Calculated properties

AlSiS (R-3m), +0.75% biaxial strain parallel to (0001) by PBEsol on HSE06 bands + spin-orbit coupling => electron mobility at 300 K (in the strained plane, on average) 64.31 cm²/(V s), hole mobility at 300 K (mean over directions) 88.95 cm²/(V s), hole mobility at 300 K (in the strained plane, on average) 133.4 cm²/(V s)